| crystal | space group | theory | remark | result |
|---|---|---|---|---|
| CsBi2CuS4 | Cmc21, no. 36 | r2SCAN+rVV10 | without LO-TO splitting | highest Γ-point phonon frequency 306 cm⁻¹ |
| CuScSe2 | P3m1, no. 156 | DFT-HSE06 | - | calculated Eg 1.56 eV |
| double hexagonal close-packed FeH | - | DFT-r2SCAN | - | root-mean-square band velocity at EF 3.85 10⁵ m/s; squared plasma energy (ħω_p)² of the majority spin channel less that of the minority channel 11.9 eV² |
| Rb2AgInBr6 | Fm-3m, no. 225 | r2SCAN+rVV10 | - | average electron effective mass 0.21 m0 |
| KNa2As | Fm-3m, no. 225 | DFT-r2SCAN | - | formation enthalpy -0.51 eV/atom |
| Zr2SiAsPo2 | P-4m2, no. 115 | DFT-PBEsol | - | ratio of the resistivity along the least conductive direction to that along the most conductive 12.57; phonon-limited electrical resistivity at 300 K in the lowest-resistivity direction 13.81 μΩ-cm; line resistivity at 8 nm linewidth and 300 K (square cross-section) 29.7 μΩ-cm; τ_Drude(300 K) 20.4 fs; plasma frequency (PBEsol) 3.47 eV; ρph(77 K) from Ziman's resistivity formula 2.67 μΩ-cm |
| YbRh2P2 | I4/mmm, no. 139 | DFT-PBEsol | - | electrical resistivity at 300 K 19.5 μΩ-cm |
| Na2MgH4 | Cmce, no. 64 | r2SCAN+rVV10 | - | total magnetic moment per atom 0.00 μB per atom |